{"formula": "B₂N₄PSb₃", "sg": "I-4m2, No. 119", "xc": "LAK", "electronic density of states near the Fermi level (within about 0.2 eV) [states/eV per atom]": 0.352}